DFT results

InGe₂NbO₈ (space group I4̄m2); r2SCAN; calculated change in the smallest direct energy gap per unit volumetric strain -2.50 eV; inverse volume compressibility 213 GPa